Calculated properties

With a mean-field microkinetic model on r2SCAN+rVV10//rev-vdW-DF2 (worse than guessing on published processes), we obtain for thermal ALD of MoSi2 on Si-terminated hexagonal MoSi2(10-11) from MoOCl4, then SiCl4, then H2 (doses: 10 Pa for 2 s then 100 Pa for 10 s then 100 Pa for 10 s, with 5 s purges) (remark: this model missed its lab check; some by-products' volatility is assumed; saturation is unsure, as dense layers rebuild the surface; no growth of MoSi2; that may be false, as this functional puts deposition too far uphill) a net Mo growth per cycle (400 °C) of -0.034 atoms/nm² and a net Si growth per cycle (400 °C) of -0.069 atoms/nm².